Calculated properties

Within r2SCAN, orthorhombic V2TaNbO8 (C222) is found to have a volume of 12.2 Å³ per atom. The (111) surface of Cs2GeCl6 (Fm-3m) (17.1 Å film) was studied in HSE06@PBE, where its electron affinity equals 4.01 eV. rhombohedral Mg2SiGeO6 (R3) was studied in LDA (remark: doubtful), where its hole mass (harmonic mean over directions) equals 2.186 m_e. monoclinic ordered Al1.5In4.5S7 (Pm) was studied in PET-OMat-S (machine-learned potential), where its bulk modulus equals 32 GPa. orthorhombic Ag5NiSn2 (Pmm2) was studied in r2SCAN, where its calculated band gap equals 0.00 eV. Within TPSS, a tetragonal Al2GaAs3(100) slab (I-4m2) (10.0 Å thick layer) is found to have an ionization energy of 5.24 eV. Within r2SCAN, monoclinic Hg3ZnCdSeTe4 (Cm) is found to have a volume of 32.7 Å³ per atom. Within PBE, a monoclinic TaNbCN(010) slab (Cm) (4.5 Å thick layer) is found to have a work function of 4.08 eV. Within PBE, cubic europium(II) sulfide (Fm-3m) (remark: doubtful) is found to have a density of states within about 0.2 eV of the Fermi level of 0.141 states/eV per atom and a spin polarisation near the Fermi level of 88.00 %. Within PBEsol, rhombohedral Si3C (R3m) is found to have a lattice constant a of 3.306 Å, a lattice constant c of 17.98 Å, a density of 2.817 g/cm³, a mean distance to the nearest neighbour of 2.012 Å and a shortest distance between two atoms of 1.905 Å. Zn2Cd2SSeTe2 (Pm) was studied in r2SCAN (remark: doubtful: it includes the strain energy of another functional's geometry), where its formation energy equals -0.64 eV per atom. Within PBEsol, Ga2Al2GeO8 (C2/m) is found to have an electron effective mass of 0.34 electron masses. Within MACE-MPA-0 (machine-learned potential), an orthorhombic MgHf2O5(001) slab (Cmcm) (15.5 Å thick layer) is found to have a surface energy of 1.62 J/m². Within LDA, a monoclinic lanthanum yttrium oxide(010) slab (P21/m) (3.8 Å thick layer) is found to have an electron affinity of 1.82 eV. Within PBE, the (010) surface of CaSc2ZrO6 (P21/c) (5.1 Å film) is found to have a calculated band gap of 3.45 eV. Within PBEsol, Hf2TiC3 (P2/m) is found to have a density of states within about 0.4 eV of the Fermi level of 0.154 states/eV per atom.